DFT results

amorphous In-Ga-Zn oxide (In:Ga:Zn = 3:1:2), Zn atom (bonded to 4 O; 2.83 Å from the defect) at an O vacancy with one H 3.6 Å away (charge -1; as H on metal; the missing O was bonded to 3 In and 1 Ga; the metals nearest to the vacant site are Zn at 1.5 Å, Ga at 1.6 Å, In at 2.5 Å, Zn at 2.8 Å and Zn at 3.5 Å)
functional: r2SCAN meta-GGA
remark: such values missed their lab check; a learned potential made the glass; it may ionize in a larger cell; metals trap two of the electrons, and in HSE06 such forms are almost never as stable as charge +1
C_Q(⁶⁷Zn): 14.3 MHz
asymmetry parameter of the nuclear quadrupole interaction: 0.17